Computed values

Task: estimate the r2SCAN+rVV10 result for the etch step (*O)SiF3 + CH3F(g) → *OCH3 + SiF4(g) (CH3F breaking the last Si-O back bond; once the site has reacted with 2 HF) on amorphous SiO2 with 4.1 OH per nm² (at the Si that starts bonded to F at 1.56, F at 1.57, F at 1.57 and O at 1.60 Å, whose 1.60 Å bond breaks, 1.45 nm² cell) (remark: one patch of a glass that a learned potential made; one site of one small amorphous model; the surface is metastable, as it has a lower form).
Answer: length of the newly formed O–C bond in the product 1.44 angstrom